hybrid DFT (HSE06) predicts that Ba₃GdB₃O₉ in R3̄, no. 148 has a calculated band gap of 6.31 eV. hybrid DFT (HSE06) predicts that SnHgCuAgS₄ in I4̄, no. 82 has a calculated band gap of 0.74 eV. hybrid DFT (HSE06) gives Cu₃MnLa₂Ge₄ in P4̄m2, no. 115 a calculated band gap of 0.00 eV. hybrid DFT (HSE06) predicts that C7H6CdN4S2 in P21/c has a calculated band gap of 3.66 eV. hybrid DFT (HSE06) predicts that BaNaP in P6̄2m, no. 189 has a calculated band gap of 1.55 eV. GW (G0W0 from HSE06) predicts that pyrochlore V₂Y₂O₇ has a calculated band gap of 2.17 eV. DFT (r2SCAN) predicts that Ni₁₂TiSi₃ in P4/mmm, no. 123 has a calculated band gap of 0.00 eV. hybrid DFT (HSE06) gives Mg₃Ba₂H₁₀ in C2/m, no. 12 a calculated band gap of 4.03 eV. hybrid DFT (HSE06) predicts that NpZnYO₆ in P3̄1c, no. 163 has a calculated band gap of 2.85 eV. hybrid DFT (HSE06) gives Mo₄AlSe₈ in F4̄3m, no. 216 a calculated band gap of 0.90 eV. hybrid DFT (HSE06) predicts that Tl3LaNp2S6 in C2/m has a calculated band gap of 2.23 eV. DFT (r2SCAN) predicts that In₂Pd₄Sc₃ in P3̄m1, no. 164 has a calculated band gap of 0.00 eV. r2SCAN+rVV10 predicts that Pd₄Te₃Br₄ in P1̄, no. 2 has a calculated band gap of 0.73 eV. hybrid DFT (HSE06) predicts that CoTlCl₃ in P6₃/mmc, no. 194 has a calculated band gap of 4.22 eV. hybrid DFT (HSE06) predicts that FeZnLiF₆ in P321, no. 150 has a calculated band gap of 5.13 eV. hybrid DFT (HSE06) gives Cu₃As in P3̄m1, no. 164 a calculated band gap of 0.00 eV.